Simulation summary

DFT (LDA) run on TiNb3CN3 (Pm-3m, no. 221) (remark: doubtful) finished: DOS within ~0.2 eV of E_F = 0.484 states/eV per atom
SevenNet-l3i5 (machine-learned potential) run on NbPdGe (I4mm, no. 107) (remark: doubtful: it relaxed to a cell whose proportions differ from the given one's by over 8%) finished: ΔE_f = -0.34 eV per atom
hybrid DFT (HSE06) run on Rb2Cs2Zn4As3P (Cm) finished: cell volume per atom = 29.5 Å³ per atom
MACE-MPA-0 (machine-learned potential) run on LaZnPO (R-3m, no. 166), uniaxial strain ∥ [11-20]: -3% finished: cell volume per atom = 18.4 Å³ per atom
PET-MAD-S 1.6+D3(BJ) (machine-learned potential) run on Ga2AlP3 (P3m1, no. 156) finished: cell volume per atom = 20.0 Å³ per atom
PET-OMat-S (machine-learned potential) run on Ni2CuGa (P4/mmm, no. 123) finished: elastic modulus C44 = 105.2 GPa, VRH Poisson's ratio = 0.309, longitudinal wave speed c_L in a polycrystal = 5.438 km s⁻¹, polycrystalline shear wave velocity = 2.857 km s⁻¹, elastic-constant Debye temperature T_D = 419.0 K
PET-OMat-S (machine-learned potential) run on Zr2VGaN (Cmc21) finished: Voigt–Reuss–Hill shear modulus = 83.02 GPa, E_VRH = 208.8 GPa, highest Gamma-point phonon wavenumber of the calculated cell = 547.6 1/cm, mixing enthalpy with respect to Cmcm Zr3GaN and Cmcm V3GaN = 70.99 meV atom⁻¹, VRH Poisson's ratio = 0.257, longitudinal wave speed c_L in a polycrystal = 6.104 km s⁻¹
DFT-PBEsol run on Ag2SnGeTe4 (Fmm2) finished: incompressibility = 35 GPa
PET-OMat-S (machine-learned potential) run on RhCu2Al3 (P4/mmm, no. 123) finished: incompressibility = 138 GPa
r2SCAN+D3(BJ) run on BiTlSe3 (R3m, no. 160), with the lattice vectors of BiInSe3 (remark: without LO-TO splitting) finished: highest Γ-point phonon frequency = 185 1/cm
SevenNet-0 (machine-learned potential) run on PtZnAg2 (P-6m2, no. 187) finished: incompressibility = 119 GPa
DFT-PBEsol run on Zn3CdSSeTe2 (Cm, no. 8) finished: cell volume per atom = 25.5 Å³ per atom
DFT (r2SCAN) run on ZnTlAlS3Te (P1, no. 1) finished: ΔE_f = -0.70 eV per atom
DFT-PBEsol run on InAl4P4As (R3m, no. 160), uniaxial strain ∥ [1-100]: -1% finished: lowest optical phonon frequency at Γ (imaginary shown as negative) = 47.39 1/cm, ⟨ε_∞⟩ = 8.969, polarization-averaged long-wavelength refractive index = 2.995
DFT-PBEsol run on Y3Sb2Te (P-3m1) finished: cell volume per atom = 28.5 Å³ per atom
DFT-PBEsol run on PdSi2P3 (Imm2) (remark: without LO-TO splitting) finished: highest Γ-point phonon frequency = 516 1/cm
MACE-MPA-0 (machine-learned potential) run on Ni3PdGa8 (Pm-3m, no. 221) finished: ΔE_f = -0.35 eV per atom
hybrid DFT (HSE06) run on Ni2PdSe4 (Cmmm) finished: calculated band gap = 0.00 eV
DFT-PBEsol run on YPd2Ge2 (I4/mmm, no. 139) finished: DOS within ~0.2 eV of E_F = 0.525 states/eV per atom
DFT (r2SCAN) run on Ba2Al3Si (P-6m2, no. 187) finished: cell volume per atom = 29.7 Å³ per atom
SevenNet-0 (machine-learned potential) run on RbLiO2 (P63/mmc) finished: lowest optical phonon frequency at Γ (imaginary shown as negative) = 47.94 1/cm
PET-MAD-S 1.6 (machine-learned potential) run on Ca4Te3O (Pm-3m, no. 221) (remark: doubtful: the cell and its end members may not have kept one structure) finished: mixing enthalpy with respect to Fm-3m CaO and Fm-3m CaTe = 426.7 meV atom⁻¹
DFT-PBEsol run on Ta4Mo3 (P6/mmm, no. 191) finished: elastic-constant Debye temperature T_D = 274.6 K
DFT-PBEsol run on lithium indium disulfide (P-4m2, no. 115) finished: incompressibility = 42 GPa